Simulation summary

- WTi3Si2Ge2 [Pm, no. 6], antimony-for-silicon substitution (SbSi) (next to 6 Si, 5 Ti and 1 W), 1/8 substitution: DFT-PBEsol D(E) averaged from about 0.4 eV below to about 0.4 eV above E_F 0.592 states/eV per atom
- (11-20) ZrSiC2 surface [R3m, no. 160], film thickness 6.6 Å: DFT (LDA) calculated minimum direct band gap 0.855 eV